Simulation summary

Within RPBE//rev-vdW-DF2, RuCl2(CO) adsorbed on Ru(0001) precovered with 4.9 I per nm² (1.02 nm² cell) (remark: the same calculation in rev-vdW-DF2 missed its lab check on clean surfaces) is found to have a formation energy (against Ru(s), CH4(g), H2O(g), HCl(g) and H2(g)) of 1.66 eV.

Within HSE06-D3(BJ)//r²SCAN+rVV10, the reaction O-H* + Ti(NMe2)4 → O-Ti(NMe2)3* + HNMe2 (first ligand exchange) on hydroxylated anatase TiO2(001) (4.7 terminal OH nm⁻²) (1.28 nm² supercell) (remark: r2SCAN+rVV10 missed its lab check on barriers; no saddle was found) is found to have an overall barrier (largest rise from any state to a later one, desorption included) of 0.54 eV.

a Si vacancy near the interface of pseudomorphic Si0.75Ge0.25 on Si(001) (0.7 Å into the Si from interface 1, at a site bonded to 4 Si, Fermi level at the VBM of Si0.75Ge0.25, against Si) was studied in HISS (remark: one site in one model; not checked against measurements), where its formation energy (charge -2) equals 6.22 eV.

Within PBE0-D3(BJ)/SMD//B3LYP-D4, HF-induced splitting of Ga(OH)2(H2O)-NH2 (GaN model cluster) at its Ga–N bond under aqueous conditions (3 additional explicit water molecules, 1 M etchant, pathway in which the metal first binds the incoming group) (remark: this method missed its lab check; includes the metal's uptake of water; the metal may hold too few waters) is found to have a Gibbs energy of the reactant complex relative to the separated reactants (25 °C) of 9.4 kJ/mol, a Gibbs energy of the first transition state relative to the separated reactants (Ga-F forms and 3 H transfers, 25 °C) of 22.1 kJ/mol, a Gibbs energy of the intermediate relative to the separated reactants (with the bond whole and a new group other than water on the metal, 25 °C) of -12.7 kJ/mol, a Gibbs energy of the second transition state relative to the separated reactants (Ga-N breaks, 25 °C) of 31.7 kJ/mol and a Gibbs energy of the product complex relative to the separated reactants (25 °C) of -15.9 kJ/mol.

Within optB88-vdW//r²SCAN+rVV10, the reaction O-[C3H9Si]* + Hf(NMe2)4 → O-Hf(NMe2)3* + [C3H9Si]NMe2 (Hf(NMe2)4 = tetrakis(dimethylamido)hafnium) at a full inhibitor layer of (dimethylamino)trimethylsilane (bound by SiMe3(NMe2) + H* → SiC3H9* + C2H7N; 2.5 per nm²), less one molecule per cell, on amorphous HfO2 with 6.7 OH per nm² (1.19 nm² cell) (remark: not checked against measurements; from a constrained structure, not a true saddle; one patch of a glass that a learned potential made; other bonds change too) is found to have a transition-state energy (relative to the separated reactants) of 0.23 eV and an activation barrier (from the adsorbed state) of 1.55 eV.

Within ωB97M-V//r²SCAN+rVV10 with a CCSD(T) cluster correction, the etch step (*NH)2(*O)SiF + HF(g) → (*NH)(*O)SiF2···*NH2 (HF adding across the Si-N back bond; NH in place of two of the site's O neighbours) on hydroxylated (101) surface of α-cristobalite SiO2 with 4.9 single silanol groups nm⁻² (1.63 nm² supercell) (remark: r2SCAN+rVV10 missed its lab check on barriers; a lower path may exist) is found to have an activation barrier (from the adsorbed state) of 0.99 eV, a transition-state energy (relative to the separated reactants) of 0.58 eV and a reverse barrier of 0.83 eV.

the gas-phase ion-pair formation e⁻ + WO(NMe2) → WO⁺ + NMe2⁻ + e⁻ was studied in B2GP-PLYP-D3(BJ)//ωB97X-D3(BJ) (remark: not checked against measurements), where its thermochemical threshold energy at 0 K equals 11.01 eV.

An F atom (bonded to Ta of the surface; one of 3 alike) of reacted ClF3 (split into Cl (on Ta) and 3 × F (on Ta)) on distorted cubic TaN(100) without adsorbates (adsorbate coverage of 0.65 per nm²) was studied in r²SCAN ΔSCF on r²SCAN+rVV10 geometries (remark: its lab check passed, but had no case like this; the thin slab distorts; the surface is metastable, as it has a lower form; the slab is probably too thin, so it may be 0.4 eV off; other products may be lower), where its core-level F 1s binding energy (from the Fermi level, calibrated to one measured line) equals 684.25 eV.

HfO2 (polar orthorhombic Pca2₁) doped with Al on 6.25% of the cation sublattice and charge-balanced by vacancies on 1.56% of O sites (epitaxially strained to the (111) plane of the polar phase at 0% biaxial strain, in its own lowest-energy orientation, single Hf30Al2O63 SQS) was studied in r²SCAN+rVV10 (remark: not checked against measurements), where its shortest edge of the pseudocubic cell equals 4.998 Å, its middle edge of the pseudocubic cell equals 5.023 Å and its longest edge of the pseudocubic cell equals 5.227 Å.

Within r²SCAN+rVV10, non-polar orthorhombic (Pbcn) HfO2 with Ti on 6.25% of the cation sites (clamped to the polar phase's (111) plane at +1% biaxial strain, in its own lowest orientation, one quasi-random Hf30Ti2O64 cell) is found to have a volume per cation site of 34.94 Å³ and a mean in-plane stress (positive if tensile) of -0.3 GPa.

gaseous PbI4⁺ (doublet, cation of: lead tetraiodide) was studied in ωB97X-D3(BJ), where its Hirshfeld charge on the Pb atom equals 0.39 e, its least positive Hirshfeld charge on one I atom equals 0.12 e, its most positive Hirshfeld charge on one I atom equals 0.18 e, its Hirshfeld spin population on the Pb atom equals 0.01, its lowest Hirshfeld spin population on one I atom equals -0.01 and its highest Hirshfeld spin population on one I atom equals 0.50.

Within transition-state theory on rev-vdW-DF2//r²SCAN+rVV10, the reaction O-H* + Zr(NMe2)4 → O-Zr(NMe2)3* + HNMe2 (Zr(NMe2)4 = tetrakis(dimethylamido)zirconium) on O-terminated TiN(111) with 1 ML O on the sites of the next N layer and H on 1/3 of the O atoms (0.93 nm² slab cell, gas phase at 10 Pa) (remark: this method missed its lab check on sticking probabilities; a lower, reacted state exists; from a constrained structure, not a true saddle; with estimated vibrations) is found to have a log10 of the reaction probability per collision (250 °C) of 0.0.